At the LAK on r²SCAN geometries level, wurtzite-structure CdS (P6₃mc) with an Cl concentration of 1.2×10²¹ cm⁻³, i.e. 6.25% of the S replaced (periodically arranged neutral impurities, cell dimensions from r2SCAN+rVV10 for the undoped crystal, no spin-orbit interaction) (remark: the same calculation in HSE06 missed its lab check) shows a theoretical Δ(E_C − E_V) of the pristine host with the same density n of jellium-compensated electrons of -0.003 eV, a blue shift of the absorption edge of the undoped host at the same electron concentration in jellium of 1.518 eV, an electron effective mass from the plasma frequency (undoped host in jellium, same n) of 0.509 m0 and a bare free-carrier plasmon energy of the impurity-free host with the same number of added electrons in jellium of 1.84 eV. At the LAK on r²SCAN geometries level, InAlP2 (P-4m2) with Si on 12.5% of the Al sites (1.4×10²¹ cm⁻³) (ordered alloy, periodic array of neutral dopants, at the undoped r2SCAN lattice, no spin-orbit coupling) (remark: the same calculation in HSE06 missed its lab check) shows a theoretical Δ(E_C − E_V) of the pristine host with the same density n of jellium-compensated electrons of 0.000 eV. According to DFT-r2SCAN, AlP (F-43m) at a substitutional Cd doping level of 7.6×10²⁰ cm⁻³ (Al-site dopant fraction x = 3.12%) (periodic dopants in charge state q = 0, undoped lattice parameters from r2SCAN, w/o SOC) (remark: the same calculation in HSE06 missed its lab check) has a theoretical bandgap shift of the undoped host with the same number of holes and a uniform compensating background of 0.027 eV, an optical mass m_opt with the acceptors replaced by host atoms and jellium at the same hole count of 0.645 m0 and a ħω_p (unscreened, undoped host with jellium background, equal hole density) of 1.27 eV. According to DFT-r2SCAN, InAlP2 (P-4m2) with Be on 12.5% of the In sites (1.4×10²¹ cm⁻³) (ordered alloy, periodic array of neutral dopants, at the undoped r2SCAN lattice, no spin-orbit coupling) (remark: the same calculation in HSE06 missed its lab check) has a theoretical bandgap shift of the undoped host with the same number of holes and a uniform compensating background of 0.054 eV, an optical mass m_opt with the acceptors replaced by host atoms and jellium at the same hole count of 0.702 m0 and a ħω_p (unscreened, undoped host with jellium background, equal hole density) of 1.63 eV.